Computed values

1. Ga2O3 in the amorphous phase, Ga atom (with a share of the trapped electrons; neighbours O at 1.88, 1.96 and 2.01 Å; nearest metal Ga at 2.50 Å; 3.27 Å from the defect) at interstitial H (charge -1; as a hydroxyl; nearest metals Ga at 2.4 Å, Ga at 2.4 Å, Ga at 2.5 Å, Ga at 3.0 Å and Ga at 3.2 Å): r2SCAN (remark: not checked against measurements; a learned potential made the glass; metals trap two of the electrons; without the cell's charged background, about 0.2 eV higher per unit of positive charge; with the core hole its sign may differ) initial-state Ga 1s core-level shift (CLS) from the mean Ga binding energy in the defect-free film -0.22 eV, Ga 1s BE shift (initial state only, same atom, defective minus pristine) -0.38 eV
2. gaseous PtOBr, name: bromooxoplatinum: G0W0@ωB97X-D3(BJ)//ωB97X-D3(BJ) (remark: not checked against measurements; a ground state's spin is unsure; spin-contaminated) negative of the energy of occupied level 7 relative to vacuum, counted from the highest, degenerate levels grouped 11.5 eV, negative of the energy of occupied level 8 relative to vacuum, counted from the highest, degenerate levels grouped 12.1 eV, negative of the energy of occupied level 9 relative to vacuum, counted from the highest, degenerate levels grouped 12.2 eV, negative of the energy of occupied level 10 relative to vacuum, counted from the highest, degenerate levels grouped 12.7 eV, negative of the energy of occupied level 11 relative to vacuum, counted from the highest, degenerate levels grouped 13.1 eV, negative of the energy of occupied level 12 relative to vacuum, counted from the highest, degenerate levels grouped 13.8 eV
3. Cr(C6H6)(CO)2⁺ formation via neutral loss of CO from Cr(C6H6)(CO)3⁺ in the gas phase: ωB97M-V//ωB97X-D3(BJ) (remark: not checked against measurements; far from the other functionals; the double hybrid and the other functionals disagree) ΔE_diss(0 K) 0.98 eV
4. amorphous SiO2 with 4.1 OH per nm², band of the O-H stretch of OH bonded to Si (2 modes per cell) at the reacting site after the step O-H* + O-MoOCl3* → (O)2MoOCl2* + HCl (earlier: MoOCl4 binds at O-H and loses Cl as HCl), 1.5 nm² cell: r2SCAN+rVV10 (remark: one small patch, and a learned potential made the glass; the product may have lower forms) average length of the stretching bonds 0.960 Å, longitudinal interatomic force constant (Cartesian IFC) of the bond 50.7 eV/Å²
5. the reaction Ir(C2H4)2(Cp)* → Ir(C2H4)(Cp)* + C2H4* on Ir(211): optB88-vdW//rev-vdW-DF2 (remark: the same calculation in rev-vdW-DF2 missed its lab check; it probably has a faster way to split; only an estimate, as no saddle converged; further bonds break past the saddle) ETS − E(gas-phase reactant) -4.41 eV
6. bare tetragonal W2N(001), of the β-Mo2N type, etch step *W + *NH2 + HF(g) → *W-F + NH3(g) (HF turning NH2 into NH3; once the site has reacted with 2 HF), 1.46 nm² cell: transition-state theory on rev-vdW-DF2//r2SCAN+rVV10 (remark: not checked against measurements; its electronic state is in doubt; the products lie above the transition state; the surface is metastable, as it has a lower form) log10 of the pseudo-first-order rate constant in s⁻¹ per free site, from the gas at 1 Torr and 250 °C 3.2, log10 of the pseudo-first-order rate constant in s⁻¹ per free site, from the gas at 1 Torr and 600 °C 3.0, base-10 logarithm of the forward rate constant in s⁻¹ at 25 °C, with the adsorbed state as the initial state 2.3, base-10 logarithm of the forward rate constant in s⁻¹ at 250 °C, with the adsorbed state as the initial state 7.1, base-10 logarithm of the forward rate constant in s⁻¹ at 600 °C, with the adsorbed state as the initial state 9.7
7. solid CuCl2 [C2/m], etch reaction CuCl2(s) + 2 Htfac(g) → Cu(tfac)2(g) + 2 HCl(g) (tfac = trifluoroacetylacetonate): r2SCAN+rVV10 net reaction energy per atom removed 1.47 eV
8. surface reaction Al(CH3)ClF_ads → AlClF_ads + CH3_ads at the Al/Ru-terminated (110) surface of RuAl: rev-vdW-DF2 (remark: this method missed its lab check) Ea from the adsorbed reactant 0.19 eV, ETS − E(gas-phase reactant) -1.76 eV
9. the reaction SiH2SiH2* → 2 SiH2* on Si/Ti-terminated Ti5Si3(0001): RPBE//rev-vdW-DF2 (remark: not checked against measurements; the program warned about an electronic state) ΔEr (each adsorbed species calculated separately) -0.36 eV
10. rhombohedral YOF [R-3m], Re on Y's site: DD-RSH-CAM (remark: spin-orbit coupling matters here, and is left out; less sure for a partly filled d or f shell; the host's gap may be too wide) (3+/2+) level relative to the valence band maximum 2.80 eV, (3+/2+) level's depth below the conduction band minimum 5.73 eV, (0/-) level relative to the valence band maximum 5.35 eV, (0/-) level's depth below the conduction band minimum 3.18 eV, (-/2-) level relative to the valence band maximum 6.93 eV, (-/2-) level's depth below the conduction band minimum 1.60 eV
11. the aqueous cleavage of the Hf-O bond of HfF3-OHf(OH)3 (a cluster model of HfO2) by HF with H3O⁺, 3 further explicit waters, etchant at 1 mol/L, its parts already together, a path on which the metal first binds the new group: PBE0-D3(BJ)/SMD//B3LYP-D4 (remark: this method missed its lab check; includes the metal's uptake of water; the metal may hold too few waters; forms with a further bridge, which can be much lower, were left out) Gibbs free energy of the first transition state (Hf-F bond formation) relative to the separated reactants at 25 °C -89.9 kJ/mol, relative free energy of the pre-cleavage intermediate carrying a new non-aqua ligand on the metal (25 °C, sum of isolated reactants set to zero) -165.1 kJ/mol, G(TS2) − G(separated reactants) for the Hf–O bond-breaking step at 25 °C -116.2 kJ/mol, Gibbs free energy of the product complex relative to the separated reactants at 25 °C -157.8 kJ/mol
12. amorphous oxide of Ga and Zn in the atomic ratio 1:5, O atom (bonded to 1 Ga and 2 Zn; 3.14 Å from the defect) at an O vacancy holding one H (charge -1; as H on metal; the missing O was bonded to 4 Zn; nearest metals Zn at 1.9 Å, Zn at 2.0 Å, Zn at 2.1 Å, Zn at 2.2 Å and Zn at 3.4 Å): r2SCAN (remark: such values missed their lab check; a learned potential made the glass; it may ionize in a larger cell; metals trap two of the electrons, and in HSE06 such forms are almost never as stable as charge +1) ¹⁷O NMR quadrupolar coupling parameter C_Q 3.55 MHz, EFG asymmetry parameter η 0.41
13. hydroxyl-covered (0001) face of hexagonal La2O3 with an areal density of 10.0 OH nm⁻², reaction O-H* + O-AlCl2* → (O)2AlCl* + HCl (later ligand exchange; following O-H* + AlCl3 → O-AlCl2* + HCl; the grafted Al is bonded to one O and one OH of the surface), 1.20 nm² cell: HSE06-D3(BJ)//r2SCAN+rVV10 (remark: r2SCAN+rVV10 missed its lab check on barriers; the products lie above the transition state; the saddle covers only part of the step) max(Ej − Ei) over all states i and later states j of the reaction path, including the desorbed state 2.34 eV
14. bilayer of α-In2Se3-type Ga2Te3 (fourfold side down) in AbBcA BaAcB stacking, sites lettered from the bottom, anions in capitals: LDA (remark: not checked against measurements; rough, as the gap is nearly or fully closed; a layer's own planes slip at some shifts, so it may keep its form only by symmetry) vacuum-aligned VBM (upper-side vacuum) -5.249 eV, E_CBM − E_vac (top side) -5.378 eV
15. amorphous oxide of In and Ga in the atomic ratio 1:5, In atom (neighbours O at 2.09, 2.12, 2.12, 2.20, 2.22 and 2.62 Å; nearest metal Ga at 2.93 Å; 3.94 Å from the defect) at an O vacancy with one H 3.3 Å away (charge 0; as H on metal; the missing O was bonded to 3 Ga; the metals nearest to the vacant site are Ga at 1.4 Å, Ga at 1.8 Å, Ga at 2.2 Å, Ga at 3.2 Å and Ga at 3.6 Å): r2SCAN (remark: not checked against measurements; a learned potential made the glass; this method's Ga and In couplings were 30 to 70% too small in two measured radicals; the isotropic part lacks core polarization; this form is never the stable one in HSE06) isotropic hyperfine interaction with the indium-115 nucleus 40.8 MHz, A_min(¹¹⁵In) (hyperfine principal value of smallest magnitude) 40.4 MHz, principal ¹¹⁵In hyperfine coupling constant of intermediate magnitude 40.6 MHz, largest-magnitude principal value of the ¹¹⁵In hyperfine tensor 41.3 MHz
16. threefold-coordinated Ge atom with one dangling bond and three Ge neighbours, near the interface between GeO2 and Ge(110), 0.9 Å into the Ge from interface 1, total charge 0, reaction: Ge• + H2 → Ge-H + H: RPBE (remark: one path at one site in one model; the released atom ends up bonded, not free; may include a change elsewhere in the stack; not checked against measurements) IS energy referenced to the separated reactants, neutral dangling bond and gas-phase H2 0.31 eV, transition-state energy relative to the isolated neutral dangling bond and gas-phase H2 1.03 eV, EFS relative to neutral DB + H2(g) 0.66 eV